PET-MAD-S 1.6 (machine-learned potential) run on D019 yttrium trialuminide(0001) surface, thickness t = 6.8 Å finished: surface energy = 1.2 J/m2
DFT (LDA) run on ZnTe (zinc telluride), neutral interstitial tellurium, supercell of 32 atoms finished: computed widest gap near the Fermi level = 0.776 eV, computed gap between filled and empty levels = 0.776 eV; vs lab value: undoped ZnTe (F-43m): band gap 2.26 eV (bulk)